Ag2 Al1 Sr1 (R-3m) / DFT-PBEsol / density of states within about 0.2 eV of the Fermi energy: 0.505 states/eV per atom / mean Fermi speed: 7.038 10⁵ m/s / G_VRH: 24.63 GPa / Hill Young's modulus EH: 63.24 GPa / elastic modulus C11: 113.1 GPa / elastic modulus C12: 42.71 GPa
Hf1 Rh1 (Cmcm) / DFT-HSE06 / density of states within about 0.2 eV of the Fermi energy: 0.453 states/eV per atom / mean Fermi speed: 5.075 10⁵ m/s